DFT results

At the r2SCAN ΔSCF level, a Ta atom (bonded to 5 N at 2.22 to 2.29 Å; 4.5 Å into the electrode from the electrode's outer plane) in a stack of amorphous HfO2 between TaN(001) electrodes with 4.8 more O per nm² (remark: atoms' shifts narrowly missed their lab check; one small model of the interface; the stack has a lower, rebuilt form) shows a difference of the Ta 4f binding energy from that of gaseous TaF5 (the solid's counted from the Fermi level, and the gas's from the vacuum level) of -12.14 eV and a core-level Ta 4f binding-energy shift (relative to the mean line inside the electrode) of -0.28 eV.